First-principles data

DFT (r2SCAN) gives Ni at the Σ13 (431)[-111] symmetric tilt grain boundary in bcc Mo (substituting on the most open Mo site, one solute atom per 1.01 nm²) (remark: this method missed its lab check) an E_seg relative to a substitutional site in bulk Mo (negative if bound) of -0.04 eV.
PBEsol on HSE06 geometries gives the In_Hf–Cu_i pair in monoclinic hafnium(IV) oxide (P2_1/c, #14) (charge -1, spin 1/2, about C1 symmetry, nucleus: Hf with 7 O at 2.07 to 2.28 Å and 1 Cu at 2.69 Å, 2.69 Å from the atom with the most spin) (remark: this charge is never the stable one) a Voronoi atomic spin population ρ of 0.084 electrons.
RPBE//r2SCAN+rVV10 gives the reaction Co(HCOO)2* → Co(HCOO)2(g) at the added Co atom (originally bonded to 4 Cl) on CoCl2(10-14) with one added CoCl2 unit (1.49 nm² cell) (remark: not checked against measurements; its electronic state is in doubt) an E_des of the etch product of 0.60 eV.
HSE06 on r2SCAN+rVV10 geometries gives ZrO2:Y (12.5 cat%) in the monoclinic P21/c phase with compensating V_O on 3.12% of sites (clamped to the polar phase's (111) plane at +2% biaxial strain, in its own lowest orientation, one quasi-random Zr28Y4O62 cell) (remark: not checked against measurements; the polar phase is strongly distorted; a more distorted form of the stress-free polar phase is lower) a relative energy with respect to the ferroelectric Pca2_1 film of -12.2 meV per formula unit.
harmonic transition-state theory on r2SCAN+rVV10//rev-vdW-DF2 gives the elementary step Ni(CH2CHCH2)2* ⟶ Ni(CH2CHCH2)* + CH2CHCH2* on NiSi2(111) (Si termination) precovered with 5.2 CH3/nm² (1.15 nm² cell) (remark: the same calculation in rev-vdW-DF2 missed its lab check on clean surfaces' barriers; the barrier may be too high, as the path starts above the reactants' lowest state; the saddle has no imaginary mode on a rigid slab; may be too fast, as any rise to the separated fragments isn't counted) a log10 kf(200 °C) in s⁻¹ of 8.5, a log10 kf(300 °C) in s⁻¹ of 9.3, a log10 kf(400 °C) in s⁻¹ of 9.9 and a log₁₀ of the reaction probability per gas-surface collision at 300 °C, without blocking by the layer of 0.0.
HSE06 on r2SCAN geometries gives a Zn atom (bonded to 4 O; 3.87 Å from the defect) at an O vacancy (charge +2; the missing O was bonded to 2 Ga and 2 Zn; nearest metals Ga at 2.2 Å, Zn at 2.4 Å, Zn at 2.5 Å, Ga at 2.6 Å and Ga at 3.2 Å) in amorphous Ga-Zn oxide (Ga:Zn = 1:1) (remark: such values missed their lab check; a learned potential made the glass) a zinc-67 quadrupolar coupling C_Q of 17.9 MHz.
harmonic transition-state theory on r2SCAN+rVV10//rev-vdW-DF2 predicts that the reaction Ru(acac)(CO)* → Ru(acac)* + CO* on Al/Ru-terminated RuAl(110) (acac: acetylacetonate) (remark: the same calculation in rev-vdW-DF2 missed its lab check on barriers; the slab's lower magnetic state isn't used) has a log10 kf(200 °C) in s⁻¹ of 7.1, a log10 kf(300 °C) in s⁻¹ of 8.2, a log10 kf(400 °C) in s⁻¹ of 9.1 and a base-10 logarithm of the per-site reverse rate constant in s⁻¹ at 300 °C and unit coverages of 7.3.
a collision-limit estimate on CCSD(T)//PBE0-D3(BJ) with Lindemann falloff predicts that the gas-phase reaction NiI2 → NiI + I (remark: not checked against measurements; the program warned about an electronic state; spin-orbit coupling is treated only roughly) has a lg(k_upper / s⁻¹) at 300 °C, 100 Pa of N2 of -11.0.